According to r²SCAN, La6HgGe2S14 (P3, trigonal) has a mean Bader basin volume V_Bader of La of 20.8 Å^3, a mean Bader basin volume V_Bader of Hg of 20.0 Å^3, a mean Bader basin volume V_Bader of Ge of 12.0 Å^3 and a mean Bader basin volume V_Bader of S of 27.4 Å^3. At the r²SCAN level, Sc3Pt3Al2 (P63/mcm, hexagonal) shows a mean Bader basin volume V_Bader of Sc of 11.6 Å^3, a mean Bader basin volume V_Bader of Pt of 30.3 Å^3 and a mean Bader basin volume V_Bader of Al of 8.4 Å^3. According to r2SCAN+rVV10, ReOF3 (P42/mnm, tetragonal) has a mean Bader basin volume V_Bader of Re of 9.7 Å^3, a mean Bader basin volume V_Bader of O of 11.9 Å^3 and a mean Bader basin volume V_Bader of F of 13.2 Å^3. According to r2SCAN+U, CuNiCr2O8 (C2/m, monoclinic) has a mean Bader basin volume V_Bader of Cu of 8.9 Å^3, a mean Bader basin volume V_Bader of Ni of 8.5 Å^3, a mean Bader basin volume V_Bader of Cr of 7.2 Å^3 and a mean Bader basin volume V_Bader of O of 13.7 Å^3. According to r²SCAN, ErCo2Si2 (I4/mmm, tetragonal) has a mean Bader basin volume V_Bader of Er of 14.4 Å^3, a mean Bader basin volume V_Bader of Co of 13.6 Å^3 and a mean Bader basin volume V_Bader of Si of 14.6 Å^3. At the r²SCAN level, Am2O2Se (P-3m1) shows a mean Bader basin volume V_Bader of Am of 18.8 Å^3, a mean Bader basin volume V_Bader of O of 13.6 Å^3 and a mean Bader basin volume V_Bader of Se of 29.1 Å^3. At the r²SCAN level, CrMnFeAl (R3m, rhombohedral) shows a mean Bader basin volume V_Bader of Cr of 12.3 Å^3, a mean Bader basin volume V_Bader of Mn of 14.5 Å^3, a mean Bader basin volume V_Bader of Fe of 15.7 Å^3 and a mean Bader basin volume V_Bader of Al of 9.1 Å^3. At the r2SCAN+rVV10 level, NaNbTe2 (P63/mmc, hexagonal) shows a mean Bader basin volume V_Bader of Na of 9.6 Å^3, a mean Bader basin volume V_Bader of Nb of 16.8 Å^3 and a mean Bader basin volume V_Bader of Te of 36.9 Å^3. At the r2SCAN+rVV10 level, NaLiIn2I4 (P2/m) shows a mean Bader basin volume V_Bader of Na of 10.0 Å^3, a mean Bader basin volume V_Bader of Li of 4.6 Å^3, a mean Bader basin volume V_Bader of In of 31.9 Å^3 and a mean Bader basin volume V_Bader of I of 50.8 Å^3. At the r²SCAN level, NiAuZn (I4mm, tetragonal) shows a mean Bader basin volume V_Bader of Ni of 11.7 Å^3, a mean Bader basin volume V_Bader of Au of 18.0 Å^3 and a mean Bader basin volume V_Bader of Zn of 11.4 Å^3. According to r²SCAN, SrAg2Al5 (Immm, orthorhombic) has a mean Bader basin volume V_Bader of Sr of 19.2 Å^3, a mean Bader basin volume V_Bader of Ag of 30.2 Å^3 and a mean Bader basin volume V_Bader of Al of 15.8 Å^3. According to r2SCAN+rVV10, C13H16N2O9 (P21) has a mean Bader basin volume V_Bader of C of 7.1 Å^3, a mean Bader basin volume V_Bader of H of 4.9 Å^3, a mean Bader basin volume V_Bader of O of 16.1 Å^3 and a mean Bader basin volume V_Bader of N of 12.1 Å^3.